formula & symmetry & functional & enthalpy of mixing ΔH_mix from the I4mm end members Ba₄BiSb and Sr₄BiSb [meV/atom] \\
\hline
BaBiSbSr₃ & Imm2 & GGA-PBEsol & 29.63 \\